First-principles data

| Crystal | System | Method | Remark | Binding energy (positive if bound) relative to 2 separate atoms of interstitial F 6.3 Å into the β-Ga2O3 (Fermi level at the VBM of β-Ga2O3) [eV] | Binding energy (positive if bound) relative to 2 separate atoms of interstitial F 6.3 Å into the β-Ga2O3 (Fermi level at mid-gap of β-Ga2O3) [eV] | Binding energy (positive if bound) relative to 2 separate atoms of interstitial F 6.3 Å into the β-Ga2O3 (Fermi level at the CBM of β-Ga2O3) [eV] |
|---|---|---|---|---|---|---|
| complex of one oxygen vacancy and 2 fluorine atoms near the interface of amorphous SiO$_{2}$ with the β-Ga$_{2}$O$_{3}$($\bar{2}$01) substrate | 1.0 Å inside β-phase Ga$_{2}$O$_{3}$ from interface #1 | HSE06 | one site in one model; not checked against measurements | 5.83 | 5.83 | 2.34 |